First-principles data

Task: estimate the G0W0@r2SCAN + r2SCAN+rVV10 relaxation energies result for Bi replacing S (Bi_S) in stibnite Sb2S3 (Pnma, No. 62) (substitutional on Wyckoff letter c (multiplicity 4), antimony coordination number 3, mean neighbour distance 2.75 Å) (remark: spin-orbit coupling matters here, and is left out; not converged with the cell's size; not checked against measurements).
Answer: transition level above valence band (+5/+3) 0.43 eV

Task: estimate the HISS result for Cl on O's site in Cu2O (Pn-3m) (net spin 1 μB at charge 0 and 0 μB at charge -1, in a metastable form at charge -1) (remark: it has rearranged away from the named sites; one charge is never the lowest (negative U); this method missed its lab check).
Answer: transition level above valence band (0/-1) 1.90 eV and transition level below conduction band (0/-1) 0.96 eV

Q: What does r2SCAN+rVV10 on r2SCAN geometries give for an Ni atom dissolved interstitially in amorphous ZnSnO3 (most stable site in each amorphous cell, cell-averaged) (remark: not checked against measurements; a learned potential made the glass; charge or spin leaves the guest in some cells; inside a band)?
A: The transition level above valence band (+3/+2) is -0.16 eV.

Task: estimate the HSE06 on r2SCAN geometries result for an interstitial Sb atom in sp²-bonded a-BN (most stable site in each amorphous cell, cell-averaged) (remark: not checked against measurements; the glass is a bond-switching model).
Answer: transition level above valence band (+3/+2) 0.25 eV

Task: estimate the HSE06 on r2SCAN geometries result for one additional Ag atom in an amorphous SiO2 network carrying one OH group per six Si atoms (most stable site in each amorphous cell, cell-averaged) (remark: not checked against measurements; the glass is a bond-switching model; an electronic state is unsure; this method may prefer other sites; inside a band).
Answer: transition level above valence band (+2/+1) -0.42 eV

Q: What does HSE06 give for Ba on Al's site in zinc-blende AlP (F-43m) (remark: not converged with the cell's size; not checked against measurements)?
A: The transition level above valence band (+1/0) is 0.82 eV and the transition level below conduction band (+1/0) is 1.46 eV.

Q: What does HSE06 give for the S-vacancy pair (S_C–V_C) in cubic C (Fd-3m, No. 227) (lowest-energy structure taken separately for each charge)?
A: The transition level above valence band (0/-1) is 3.70 eV, the pressure coefficient of the transition level's height above the valence band (0/-1) is 11 meV/GPa and the pressure coefficient of the transition level's depth below the conduction band (0/-1) is -5 meV/GPa.

Task: estimate the HSE06 result for the F-Sn pair (F_O–Sn_Zn) in wurtzite ZnO (P6_3mc, No. 186) (lowest-energy structure taken separately for each charge) (remark: the pair may not be bound; its two charges lie on unlike sites or axes; not checked against measurements).
Answer: transition level above valence band (+3/+1) 1.50 eV, pressure coefficient of the transition level's height above the valence band (+3/+1) -37 meV/GPa and pressure coefficient of the transition level's depth below the conduction band (+3/+1) 53 meV/GPa

Task: estimate the DD-r2SCAN result for the F-vacancy pair (F_C–V_C) in 4H-SiC (P6_3mc, No. 186) (hexagonal and quasi-cubic C sites, net spin 0 μB at charge +1 and 1 μB at charge 0, metastable configuration at charge 0) (remark: it has rearranged away from the named sites).
Answer: transition level above valence band (+1/0) 2.46 eV and transition level below conduction band (+1/0) 1.05 eV

Task: estimate the r2SCAN result for C on O's site next to La on Hf's site in monoclinic HfO2 (P21/c) (on the O site with 4 Hf neighbours at a mean 2.20 Å, net spin 1 μB at charge 0 and 0 μB at charge -1) (remark: this method missed its lab check).
Answer: transition level above valence band (0/-1) 2.50 eV and transition level below conduction band (0/-1) 2.09 eV

Task: estimate the DD-RSH-CAM result for As replacing O (As_O) in ordered inverse spinel SnZn2O4 (P4_122, No. 91) (Wyckoff site 8d, coordinated by 3 Zn and 1 Sn at an average distance of 2.04 Å) (remark: a lower state may be missing; an unsure finite-size correction; the carriers may be the host's own; a charge may not be stable; the host's gap may be too wide; this method missed its lab check).
Answer: transition level above valence band (+7/+5) 1.27 eV and transition level below conduction band (+7/+5) 3.51 eV

Task: estimate the DD-RSH-CAM result for Sn replacing Se (Sn_Se) in alpha-GeSe (Pnma, No. 62).
Answer: transition level above valence band (+2/0) 0.33 eV and transition level below conduction band (+2/0) 0.98 eV